Calculated properties

r²SCAN run on TaZr₃C₂N₂ (R3̄m, no. 166) finished: electric field gradient Vzz at N = -0.14 ×10²¹ V/m², electric field gradient asymmetry η at the nitrogen nucleus = 0.00, absolute value of eQV_zz/h at the nitrogen nucleus = 0.071 MHz, highest zero-field quadrupole resonance frequency of the N nuclei = 0.053 MHz
HSE06 run on RbBBr4 (Cmcm) finished: computed min. direct gap = 5.97 eV, computed band gap including spin-orbit coupling = 5.88 eV
r²SCAN run on Cu₂ScCa (P4/mmm, no. 123) finished: intensity reflection coefficient at 450 nm = 38 %, intensity reflection coefficient at 550 nm = 50 %, intensity reflection coefficient at 633 nm = 53 %, intensity reflection coefficient at 650 nm = 52 %
r2SCAN+rVV10 run on Bi₂Pd₂Ba (P2₁/m, no. 11) finished: unscreened free-electron (Drude) plasma energy = 3.95 eV, smallest principal Drude plasma energy ħω_p = 2.33 eV, energy of the lowest-lying plasmon = 10.67 eV, −ε1/ε2 at 633 nm = 0.52, opaque-surface solar absorptance α_sol = 43 %, light transmittance τv of a 10 nm layer = 52 %
r²SCAN run on AlAgTi₂ (P4/mmm, no. 123) finished: average interband ε₂ between 800 and 2500 nm = 32
r²SCAN run on Ca6Mg3Al (P21/m) finished: 44 component of the elastic stiffness tensor in Voigt notation = 13.4 GPa, 55 component of the elastic stiffness tensor in Voigt notation = 7.6 GPa, 66 component of the elastic stiffness tensor in Voigt notation = 14.8 GPa, 15 component of the elastic stiffness tensor in Voigt notation = -4.9 GPa, 25 component of the elastic stiffness tensor in Voigt notation = 4.3 GPa, 35 component of the elastic stiffness tensor in Voigt notation = 6.5 GPa
r2SCAN+U run on GaFe₂Ba₃O₉ (P3̄m1, no. 164) finished: lightness (L*) = 51, CIELAB a* = 5, b* coordinate in CIELAB colour space = -5, chroma in the CIE L*a*b* colour space = 7
r²SCAN run on Ni₂Sr₂As₂N (C2/m, no. 12) finished: plasma energy = 3.16 eV, vF,rms = 3.63 ×10⁵ m/s, λ × ρ0 = 18.8 ×10⁻¹⁶ Ω m², minimum unscreened plasma frequency = 1.62 eV, maximum plasma frequency = 3.85 eV, ρ0λ along the best axis = 13.3 ×10⁻¹⁶ Ω m²
r²SCAN run on BaZn₂As₂O₈ (P2₁/c, no. 14) finished: 46 component of the elastic stiffness tensor in Voigt notation = -5.6 GPa
r2SCAN+rVV10 run on ZnPb₂O₂I₂ (C2/m, no. 12) finished: mh* (10° from a*) = 0.53 m_0, mh* along b = 1.9 m_0, hole effective mass at 10° from the c axis = 3.1 m_0
r²SCAN run on TiPbSiO₅ (C2/c, no. 15) finished: electric field gradient Vzz at Si = 0.62 ×10²¹ V/m², electric field gradient asymmetry η at the silicon nucleus = 0.73
r²SCAN run on GaPd₂Te (P2₁/c, no. 14) finished: ΔEf = -0.50 eV per atom